Simulation summary

formula  space group  system  functional  mean density of states in a window of roughly ±0.4 eV centred on EF [states/eV per atom]
lanthanum palladium copper arsenide (La2PdCu3As4)  P-4m2  barium at the lanthanum position, on 1 of 8 sublattice sites  HSE06 hybrid DFT  0.214
Y2Pd3RhGe4  P-4m2  -  TM  0.498